KLiTlCl$_3$ (space group P2$_1$/m); r2SCAN+rVV10; volume 29.1 Å³ per atom
Ni$_2$Ge$_3$S$_3$ (space group R$\bar{3}$); r2SCAN; states at the Fermi level 0.41 per eV per atom
ZrRhP (space group P2$_1$/m); r2SCAN; nearest neighbours (Rh–P) 2.41 Å; nearest neighbours (Zr–P) 2.67 Å
V$_3$Al (space group P4/mmm); r2SCAN; shear modulus 87.9 GPa; Young's modulus 218 GPa; Poisson ratio 0.24; density 5.27 g/cm³; hydrostatic bulk modulus 138 GPa; universal anisotropy index 0.16
ZrIrPtZn (space group I-4m2); r2SCAN; unscreened plasma energy of free electrons 5.51 eV; least unscreened plasma energy over polarisations 3.45 eV; lowest plasmon 14.81 eV; sunlight absorbed by an opaque piece 43 %; daylight through a 10 nm film 17 %; width of hyperbolic range 0.52 eV
NaZnScCl6 (space group P-31c); r2SCAN with spin–orbit coupling; valence spin splitting 0.00 meV; valence spin splitting coefficient α 0.00 eV Å; conduction spin splitting 0.00 meV; conduction spin splitting coefficient α 0.00 eV Å
Cs$_6$SI$_2$Cl$_2$ (space group C2/m); r2SCAN+rVV10; electrons per atom (filled shells, Cs 5p) 6.0; band centre from the valence band top (filled shells, Cs 5p) -8.46 eV; electrons per atom (filled shells, S 3p) 5.5; band centre from the valence band top (filled shells, S 3p) -0.02 eV; electrons per atom (filled shells, I 5p) 5.8; band centre from the valence band top (filled shells, I 5p) -2.05 eV
Cu$_2$Mo(NH$_3$)$_4$(CN)$_8$ (space group Fdd2); r2SCAN+rVV10; mean Bader charge (Cu) 1.20 e; mean Bader charge (Mo) 1.87 e; mean Bader charge (C) 0.83 e; mean Bader charge (N) -1.34 e; mean Bader charge (H) 0.43 e
Ca2Rh5Ga2Ge (space group P4/mbm); r2SCAN; states at the Fermi level 0.24 per eV per atom
C$_4$H$_7$N$_3$O$_2$ (space group P2$_1$/c); r2SCAN+rVV10; mean Bader charge (C) 0.89 e; mean Bader charge (H) 0.43 e; mean Bader charge (O) -1.27 e; mean Bader charge (N) -1.34 e
Mn$_5$Si$_3$ (space group I4mm); r2SCAN; log moment slope with log volume 1.83; hydrostatic bulk modulus 119 GPa
MnPd$_{12}$Pt$_3$ (space group P4/mmm); r2SCAN; states at the Fermi level per eV per atom of its element (Mn 3d) 0.14; states at the Fermi level per eV per atom of its element (Pd 4d) 1.26; states at the Fermi level per eV per atom of its element (Pt 5d) 1.62